DFT results

Q: What does PBEsol, harmonic give for CsAc₂CuSeS₃ [Cmcm] (element: Cu)?
A: The Cu RMS thermal displacement per Cartesian direction at 298 K from PBEsol is 0.164 angstrom.